## clean TiN(100), surface Ti atom (bonded to 5 N, and to F of the adsorbate; 0.2 Å above the adsorbate-free surface's top heavy atom; one of 3 alike) beside reacted SF4 (split into FS (on Ti) and 3 × F (on Ti)), coverage = 0.86/nm2
r²SCAN+rVV10 results
remark: other products may be lower
Ti-N bond length (min): 2.10 Å
maximum Ti–N bond length: 2.29 Å
surface–adsorbate Ti–F bond length: 1.79 Å